Computed values

When a Si dangling bond (backed by three O) with added OH near the interface of SiO2 on Si(110) (z = 4.3 Å into amorphous SiO2, with z = 0 at interface 2) is calculated with r²SCAN (remark: one site in one model; the site was built around H, so may be tight; a lower structure may be missing; not checked against measurements), the binding energy (positive if bound) relative to a free OH radical (charge 0 before and after) is 6.02 eV, the binding energy (positive if bound) relative to a free OH radical (Fermi level at the VBM of Si) is 5.48 eV, the binding energy (positive if bound) relative to a free OH radical (Fermi level at mid-gap of Si) is 5.86 eV and the binding energy (positive if bound) relative to a free OH radical (Fermi level at the CBM of Si) is 6.02 eV. We ran r2SCAN ΔSCF on r2SCAN+rVV10 geometries on an F atom (in F3Si; bonded to Si; one of 2 alike) of reacted SiF4 (split into F3Si (on Ru) and F (on Al and Ru)) on clean RuAl(110) (adsorbed at an areal density of 1.00/nm²) (remark: not checked against measurements; other products may be lower) and found that its core-level F 1s binding-energy shift (relative to F bonded to Si in gaseous SiF4, after adding the adsorbate-free surface's work function) is -4.60 eV, its initial-state part of the F 1s shift (relative to F bonded to Si in gaseous SiF4, after adding the adsorbate-free surface's work function) is -1.80 eV and its final-state (screening) part of the F 1s shift (relative to F bonded to Si in gaseous SiF4, after adding the adsorbate-free surface's work function) is -2.80 eV. When a PKA on the Si sublattice of SiO2 (α-quartz type, PKA coordinated by 4 O, 180-atom supercell, 0 K, recoil direction [-0.76 1 -0.24 0.7], 9° from the direction to a bonded neighbor, impact parameter 0.2 Å with the O atom 1.6 Å ahead, PKA energy 29.7 eV, single trajectory) is calculated with r2SCAN molecular dynamics, the potential energy over the perfect crystal's (at 37.07 fs) is 19.67 eV, the potential energy over the perfect crystal's (at 56.87 fs) is 21.95 eV, the potential energy over the perfect crystal's (at 82.84 fs) is 19.47 eV, the potential energy over the perfect crystal's (at 123.93 fs) is 19.02 eV, the potential energy over the perfect crystal's (at 185.37 fs) is 16.88 eV and the potential energy over the perfect crystal's (at 278.12 fs) is 15.30 eV. When gaseous SiH2F2 (10 Pa in N2 diluent (100 Pa)) is calculated with unimolecular rate theory on CCSD(T)//PBE0-D3(BJ) (remark: the same calculation in ωB97M-V missed its lab check on main-group rates), the log10 of the total one-step unimolecular decomposition rate in s⁻¹ (100 °C) is -36.5, the log10 of the total one-step unimolecular decomposition rate in s⁻¹ (200 °C) is -25.9, the log10 of the total one-step unimolecular decomposition rate in s⁻¹ (300 °C) is -19.1 and the log10 of the total one-step unimolecular decomposition rate in s⁻¹ (400 °C) is -14.3. When one F atom replacing one O atom in amorphous In-Ga oxide (In:Ga atomic ratio 1:1) (O site originally coordinated by three In atoms at 2.05, 2.06 and 2.09 Å) is calculated with HSE06 (remark: a learned potential made the glass; not checked against measurements; one site in one model; the ion has left its site, so it's more like an interstitial near a neutral vacancy), the transition level below conduction band (+1/-1) is -0.57 eV. When gaseous GaI3 (name: gallium triiodide) is calculated with ωB97M-V//ωB97X-D3(BJ), the change in the cation's energy on relaxing from the neutral's geometry is -0.50 eV and the change in the anion's energy on relaxing from the neutral's geometry is -1.23 eV. We ran rev-vdW-DF2 on Al(EtCp)(CH3)2 adsorbed on Al/Ir-terminated IrAl(110) (remark: this method missed its lab check) and found that its adsorption energy (negative if bound) is -3.16 eV and its formation energy (against Al(s), CH4(g) and H2(g)) is 5.04 eV. We ran transition-state theory on r2SCAN+rVV10 on the reaction [C5H7O2]* + Hf(NMe2)4 → NMe2* + [C5H7O2]Hf(NMe2)3* (Hf(NMe2)4 = tetrakis(dimethylamido)hafnium) at a full inhibitor layer of acetylacetone (enol) (bound by Hacac → C5H7O2* + ½ H2; 3.4 per nm²), less one molecule per cell, on clean TiN(100) (surface cell area 1.78 nm², p = 10 Pa) (remark: not checked against measurements; other bonds change too; with estimated vibrations) and found that its log10 of the reverse rate constant in s⁻¹ (250 °C) is 2.2. When an isolated pair of neutral Be and C atoms (lowest electronic state found, relative to the separate atoms) is calculated with scalar-relativistic CCSD(T) (remark: not checked against measurements), the interaction energy (1.2 Å apart) is 1.773 eV, the interaction energy (1.3 Å apart) is -0.049 eV and the interaction energy (1.4 Å apart) is -1.100 eV. We ran RPBE + transition-state theory with r2SCAN vibrations on a single calcium atom adsorbed on the Ca-terminated (111) facet of Al2Ca in the C15 structure (surface atoms repositioned to the most stable arrangement identified in the cell of the ideal termination) (remark: the same calculation in r2SCAN missed its lab check on pure metals' adatoms; this form of the face wouldn't be stable in equilibrium) and found that its log10 of the defect's own diffusion coefficient in cm²/s at 300 °C is -4.8, its log10 of the surface mass-transport diffusivity δD in cm³/s at 100 °C (stoichiometric crystal) is -26.7, its log10 of the surface mass-transport diffusivity δD in cm³/s at 300 °C (stoichiometric crystal) is -20.3 and its log10 of the surface mass-transport diffusivity δD in cm³/s at 400 °C (stoichiometric crystal) is -18.6. We ran r2SCAN+rVV10 on wurtzite GaN co-doped with Li (12.5% of cation sites) and Si (25% of cation sites) (fully relaxed, single Ga30Si12Li6N48 SQS, single domain) and found that its clamped-ion piezoelectric constant e33 is -0.74 C/m², its internal-strain part of the piezoelectric constant e33 is 1.51 C/m² and its clamped-ion elastic constant C33 is 488 GPa. When O on N's site in a stack of orthorhombic Hf0.5Zr0.5O2 between TiN(111) electrodes with 5.6 more O per nm² (3.5 Å inside the electrode from interface 1, at a site bonded to 6 Ti, 6.3×10¹³ per cm²) is calculated with HSE06 (remark: one site in one model; run without spin), the Bader charge of the O atom is -1.48 e. We ran r²SCAN on a Si dangling bond (backed by two Si and one Ge) near the interface of SiO2 on Si0.5Ge0.5(001) strained to Si (0.8 Å into the Si0.5Ge0.5 from interface 2, Fermi level at the VBM of Si0.5Ge0.5, against H2 molecules) (remark: one site in one model; not checked against measurements) and found that its formation energy from the H-passivated site (charge 0) is 1.06 eV and its formation energy from the H-passivated site (charge -1) is 1.26 eV. We ran r²SCAN on an O atom (bonded to 2 In, 1 Ga and 1 Zn; 3.23 Å from the defect) at an O vacancy holding two H (charge +2; as one H on metal and a hydroxyl; the missing O was bonded to 1 In and 2 Ga; nearest metals Ga at 1.9 Å, Ga at 2.1 Å, In at 2.3 Å, Zn at 2.9 Å and Zn at 3.1 Å) in amorphous InGaZnO4 (remark: such values missed their lab check; a learned potential made the glass; includes a lasting rearrangement of the glass) and found that its quadrupole coupling C_Q of ¹⁷O is 5.15 MHz and its field-gradient asymmetry η is 0.60. When the gas-phase reaction PF3 → PF2 + F is calculated with PBE0-D3(BJ), the reaction enthalpy at 298 K is 527.4 kJ/mol and the reaction entropy at 298 K and 1 bar is 148 J/(mol K). We ran ωB97M-V without VV10//ωB97X-D3(BJ) on gaseous NbF5(PH3) (name: pentafluoro(phosphine)niobium) and found that its dipole moment is 4.05 D.